| Compound | Space group | Case | Theory | Remark | Result |
|---|---|---|---|---|---|
| Sc6Ni2Pd | Immm | - | r2SCAN, from the optical spectrum | - | plasma frequency of the conduction electrons 1.96 eV |
| BaWN3 | P21/c | (100) surface | r2SCAN | may be polar | surface formation energy 0.6 J/m² |